Computed values

1. Ti3NbIn2N2 [P3m1]: r2SCAN colour CIELAB (L*) 78, colour CIELAB (a*) 0.00, colour CIELAB (b*) 3, colour CIELAB (C*) 3
2. WAlGe [F222]: r2SCAN colour CIELAB (L*) 76, colour CIELAB (a*) 0.00, colour CIELAB (b*) 3, colour CIELAB (C*) 3
3. Ag2SeBr5 [Cmcm]: r2SCAN+rVV10 colour CIELAB (L*) 60, colour CIELAB (a*) 8, colour CIELAB (b*) -3, colour CIELAB (C*) 9
4. Zr6MoSb2 [P-62m]: r2SCAN colour CIELAB (L*) 78, colour CIELAB (a*) -2, colour CIELAB (b*) 4, colour CIELAB (C*) 4
5. Sc4RhPd2In [R-3m]: r2SCAN colour CIELAB (L*) 69, colour CIELAB (a*) 4, colour CIELAB (b*) 8, colour CIELAB (C*) 9
6. ordered AuGa0.5Al0.5 [R3m]: r2SCAN colour CIELAB (L*) 90, colour CIELAB (a*) 0.00, colour CIELAB (b*) 4, colour CIELAB (C*) 4
7. La5Sn3N [P63/mcm]: r2SCAN colour CIELAB (L*) 73, colour CIELAB (a*) -4, colour CIELAB (b*) 1, colour CIELAB (C*) 4
8. La2MgIr3Sn4 [P-4m2]: r2SCAN colour CIELAB (L*) 72, colour CIELAB (a*) -1, colour CIELAB (b*) 5, colour CIELAB (C*) 5
9. TiTaB4 [Immm]: r2SCAN colour CIELAB (L*) 79, colour CIELAB (a*) 3, colour CIELAB (b*) 9, colour CIELAB (C*) 10
10. IrS4 [P21/c]: r2SCAN+rVV10 colour CIELAB (L*) 62, colour CIELAB (a*) -3, colour CIELAB (b*) -1, colour CIELAB (C*) 3
11. Hf6Ga2B [P-62m]: r2SCAN colour CIELAB (L*) 80, colour CIELAB (a*) 0.00, colour CIELAB (b*) 8, colour CIELAB (C*) 8
12. CaRu4P12 [Im-3]: r2SCAN colour CIELAB (L*) 69, colour CIELAB (a*) -1, colour CIELAB (b*) -6, colour CIELAB (C*) 6